DFT results

r2SCAN + spin-orbit coupling predicts that Si3C (P-4m2) (remark: The undoped crystal's own electrons and holes change the coefficient by 10 μV/K or more up to 10²⁰ per cm³ at 300 K, up to 10²¹ at 600 K and up to 10²¹ at 900 K, and the second set's often at heavier doping and lower temperature too. Those values hang on the overlap, and on giving electrons and holes the same relaxation time. r2SCAN can close a real gap. HSE06 gives these bands no gap) has an intrinsic a-axis thermopower at 300 K of 22 uV/K, an intrinsic a-axis thermopower at 600 K of 50 uV/K, an intrinsic a-axis thermopower at 900 K of 70 uV/K, a thermopower S (undoped, c direction, 300 K) of -31 uV/K, a thermopower S (undoped, c direction, 600 K) of -34 uV/K and a thermopower S (undoped, c direction, 900 K) of -37 uV/K. r²SCAN gives Sr3Ga2N4 (Pnna) (at 300 K) a third-order anharmonic force in classically sampled thermal configurations as a percent of the harmonic force of 16, a % of heat-carrying phonon scattering from 4ph processes of 6 and an off-diagonal contribution to lattice thermal conductivity in percent of 17.